DFT results

Q: What does GGA-PBEsol give for Ge6Se5 (space group C2/m, monoclinic)?
A: The volume is 21.3 A^3/atom.

Task: estimate the HSE result for Mg3HgZn2S6 (space group P1, triclinic) (ordering with Cm symmetry, 33% of pairs unlike).
Answer: calculated band gap 2.87 eV

Task: estimate the GGA-PBEsol result for Mn2FeSi (space group P4/mmm, tetragonal).
Answer: magnetic moment per atom 1.39 μB per atom

Q: What does LDA give for CrWN2 (space group Cm, monoclinic) ((001)-plane biaxial strain: -1.5%)?
A: The mean density of states in a window of roughly ±0.4 eV centred on EF is 0.608 states/eV per atom and the largest local spin magnetic moment μ_spin is 1.480 μ_B.

Task: estimate the TASK result for Mg4CdZnS6 (space group P2/m, monoclinic) (under 2 GPa).
Answer: conduction-band effective mass 0.37 m0

Task: estimate the HSE06+D3 result for C14H8N2Se3 (space group Pca21, orthorhombic) (under 8 GPa).
Answer: calculated minimum vertical band gap 1.767 eV and orientationally averaged effective hole mass (harmonic average) 0.972 m0

Q: What does GW (G₀W₀@HSE06) give for TiRuAl2 (space group F-43m, cubic)?
A: The calculated minimum vertical band gap is 0.663 eV.

Q: What does HSE give for Cu2HPS4 (space group P1, triclinic) (remark: doubtful: it includes the strain energy of another functional's geometry)?
A: The ΔHf is -0.29 eV atom⁻¹.

Q: What does rVV10 give for C10Br22 (space group P-1) (remark: doubtful: the cells may differ in a second way, such as a distortion that only some of them made, so their differences needn't come from the stated change)?
A: The Voigt–Reuss–Hill shear modulus is 6.49 GPa, the Young's modulus (Voigt–Reuss–Hill average) is 17.12 GPa and the mean density of states in a window of roughly ±0.4 eV centred on EF is 0.147 states/eV per atom.

Task: estimate the GGA-PBEsol result for In5AlP3Sb3 (space group Amm2, orthorhombic).
Answer: mean density of states in a window of roughly ±0.4 eV centred on EF 0.366 states/eV per atom

Task: estimate the optB86b-vdW result for Ta3Nb2CrC6 (space group P3m1, trigonal) (-4.5% strain applied along the [1-100] axis).
Answer: mean density of states in a window of roughly ±0.4 eV centred on EF 0.407 states/eV per atom, spin polarization near EF 15.03 % and largest local spin magnetic moment μ_spin 1.574 μ_B

Task: estimate the SevenNet-0 (machine-learned potential) result for KIrSe2 (space group P-3m1).
Answer: Voigt–Reuss–Hill shear modulus 22.06 GPa, Young's modulus (Voigt–Reuss–Hill average) 58.09 GPa, c11 105.0 GPa, c12 53.79 GPa, c13 26.67 GPa and c33 70.74 GPa

Task: estimate the GGA-PBEsol result for Ba2ScNbO6 (space group Amm2, orthorhombic) ((010)-plane biaxial strain: -1.5%) (remark: doubtful).
Answer: average ε∞ 5.223 and long-wavelength index of refraction (isotropic average) 2.285

Q: What does HSE give for Ni3In (space group P63/mmc, hexagonal) (-0.8% strain applied along the [0001] axis)?
A: The magnetic moment per atom is 0.42 μB per atom.

Q: What does GGA-PBEsol give for Sr3Ga2O6 (space group I4/mmm, tetragonal)?
A: The conduction-band effective mass is 0.34 m0.

Q: What does MACE-MPA-0 (machine-learned potential) give for Hg3Zn5S6Te2 (space group P3m1) (+1% uniaxial strain along [0001])?
A: The E_strain is 0.608 meV per atom and the tension-positive uniaxial stress is 0.784 GPa.

Task: estimate the rev-vdW-DF2 result for C2HgN2O2 (space group C2/m, monoclinic).
Answer: conduction-band effective mass 2.26 m0

Q: What does B3LYP give for YAlCl6 (space group C2, monoclinic) (biaxially strained by +2% in the (001) plane, cell otherwise fixed)?
A: The calculated minimum vertical band gap is 6.155 eV.

Q: What does GGA-PBEsol give for Ta2W3Ni (space group C2, monoclinic) (under 8 GPa)?
A: The volume is 15.3 A^3/atom.

Q: What does rev-vdW-DF2 give for TiTe2 (space group P63mc)?
A: The mean density of states in a window of roughly ±0.2 eV centred on EF is 0.519 states/eV per atom.

Task: estimate the PBEsol+DMFT result for NbVS5 (space group P4/nmm, tetragonal).
Answer: largest long-lived d-shell local moment in the paramagnetic state 0.106 μ_B, largest unscreened (instantaneous) d-shell local moment 1.740 μ_B and QP mass enhancement 1.094

Q: What does HSE give for Hf3InP (space group Cmcm, orthorhombic)?
A: The mean density of states in a window of roughly ±0.2 eV centred on EF is 0.500 states/eV per atom.

Task: estimate the MS-B86bl result for In3Al2B3P8 (space group P222, orthorhombic) ((010)-plane biaxial strain: -1%) (remark: doubtful).
Answer: conduction-band effective mass 0.61 m0

Task: estimate the MS-PBEl result for MnAu4Mg3 (space group I4/mmm, tetragonal) ((001)-plane biaxial strain: +0.75%).
Answer: magnetic moment per atom 0.54 μB per atom

Q: What does r2SCAN+rVV10 give for Ni3AuC (space group Pm-3m)?
A: The ΔHf is 0.09 eV atom⁻¹.

Q: What does r2SCAN+rVV10 give for Fe3Al2Si4 (space group Cmcm, orthorhombic)?
A: The mean density of states in a window of roughly ±0.4 eV centred on EF is 0.263 states/eV per atom.

Q: What does LDA give for L11 silver antimony ditelluride (remark: doubtful: it includes the strain energy of another functional's geometry)?
A: The total energy with respect to the Amm2 structure is -61.70 meV per atom.

Q: What does r²SCAN give for Sr2LiAgIn4Pb2 (space group Amm2)?
A: The volume is 27.6 A^3/atom.

Task: estimate the evGW@r2SCAN result for LiNaBi2Se4 (space group P2/m, monoclinic).
Answer: calculated band gap 1.87 eV

Task: estimate the PBEsol+DMFT result for TiVAs (space group P-62m, hexagonal) (fixed TiCrAs cell).
Answer: largest long-lived d-shell local moment in the paramagnetic state 0.640 μ_B, largest unscreened (instantaneous) d-shell local moment 1.978 μ_B and QP mass enhancement 1.492

Q: What does GGA-PBEsol give for Y3CoZn2 (space group P4/mmm)?
A: The spin polarization near EF is -11.31 %, the largest local spin magnetic moment μ_spin is 0.732 μ_B, the magnetocrystalline anisotropy K per atom (K > 0 for an easy axis) is 0.006 meV per atom, the magnetocrystalline anisotropy energy density (positive for an easy axis) is 0.049 MJ/m³ and the orbital magnetic moment of the most magnetic element is 0.054 μ_B.

Task: estimate the r2SCAN+D3(BJ) result for RbCl2 (space group I4/mmm, tetragonal) (biaxially strained by +3% in the (110) plane, cell otherwise fixed).
Answer: calculated minimum vertical band gap 2.790 eV